DFT results

[HSE06] ZnMoO4 [P2/c]: E_f = -1.79 eV atom⁻¹ [experiment: ZnMoO4 (P-1): formation enthalpy = -1139.7 kJ/mol]
[r2SCAN] Co4Ge [R-3m], (01-15) slab: work function φ = 4.80 eV
[r2SCAN+rVV10] Bi2Cs4O5 [C2/m], (021) slab (remark: perhaps lowered by a distortion): surface energy = 0.28 J m⁻²
[r2SCAN] GaCuLaCaO5 [Cm], (011) slab (remark: may be polar): surface energy = 1.13 J m⁻²
[r2SCAN] Ta8K3Te4Se6S6 [P-6m2]: density = 6.43 g/cm3, E_hull (compound itself excluded from the hull) = 4 meV per atom, cohesive energy of the solid = 5.09 eV atom⁻¹, density of states at the Fermi level = 0.33 per eV per atom
[HSE06] CdK6As2Se [R-3m]: calculated band gap = 1.42 eV
[r2SCAN+U with 0 eV on Mn] Ti2MnO6 [P42/mnm], (110) slab, on: cation, u: Mn 0: adsorption energy for H2O bound to a cationic metal or metalloid centre = -1.74 eV, adsorption energy for NH3 bound to a cationic metal or metalloid centre = -1.90 eV, relative energy of adsorption ΔEad(H2O) − ΔEad(NH3) at a surface metal or metalloid ion = 0.16 eV
[HSE06] AuCa8B5N10 [P4/mmm]: calculated band gap = 2.29 eV